Q: What does r2SCAN meta-GGA give for c-boron nitride?
A: The shear modulus G is 403 GPa, the elastic modulus (E) is 901 GPa, the Poisson's ratio σ is 0.12, the crystal density is 3.50 g/cc, the bulk modulus −V(∂P/∂V) is 392 GPa and the elastic anisotropy index Aᵁ is 0.16.
Measurements on it find a shear modulus of 405 GPa (cubic, polycrystal, 298 K, binderless sintered, grain size 2-12 um), a Young's modulus of 850 GPa (cubic, polycrystal, bulk, 100 nm indent depth, nanoindentation), a Poisson's ratio of 0.12 (cubic, polycrystal, 298 K), a density of 3.45 g/cm³ (zincblende, experimental, not X-ray) and a bulk modulus of 377 GPa (c-BN).

Task: estimate the r²SCAN+rVV10 result for C<sub>12</sub>H<sub>12</sub>N<sub>2</sub>O<sub>6</sub> (space group P-1, no. 2).
Answer: energy above the convex hull 186 meV/atom, atomisation energy per atom 5.04 eV atom⁻¹ and crystal density 1.62 g/cc

Q: What does r2SCAN meta-GGA give for the yttrium cobalt germanide Y<sub>2</sub>CoGe (space group Amm2, no. 38)?
A: The (ρλ)_max (worst transport axis) is 46.1 ×10⁻¹⁶ Ω m² and the degree of spin polarization of the current is -28 %.

Q: What does r2SCAN meta-GGA give for the nickel platinum germanide Ni<sub>9</sub>PtGe<sub>2</sub> (space group P4/mmm, no. 123)?
A: The ħω_p (intraband, unscreened) is 3.40 eV, the minimum Drude plasma frequency over polarization directions is 3.01 eV, the lowest plasmon energy is 17.11 eV, the plasmonic figure of merit −ε′/ε″ at 633 nm is 0.53, the solar energy absorption of an opaque layer is 31 % and the luminous transmittance T<sub>lum</sub> for a 10 nm thin film is 21 %.